First-principles data

tetragonal ZnAu2Pd9 (P4/mmm) / HSE06 / computed band-gap energy 0.00 eV
orthorhombic V2RaO5 (Pmmn) / r2SCAN+U / computed band-gap energy 1.77 eV
SrSi2-type BaSi2 / HSE06 / computed band-gap energy 0.37 eV; vs experiment: BaSi2 (Pnma): band gap = 1.3 eV
rhombohedral Mn3LaRa4O12 (R-3m) / r2SCAN+U / computed band-gap energy 0.00 eV
Mn2SiO4 olivine / HSE06 / computed band-gap energy 3.79 eV
tetragonal BiAg3Pd4 (I4/mmm) / r²SCAN / computed band-gap energy 0.00 eV
orthorhombic SnS (P2_12_12_1) / HSE06 / computed band-gap energy 1.77 eV; vs experiment: SnS (orthorhombic, Pnma): band gap = 1.08 eV
C24H44Cu2O10 (P-1) / HSE06 / computed band-gap energy 4.12 eV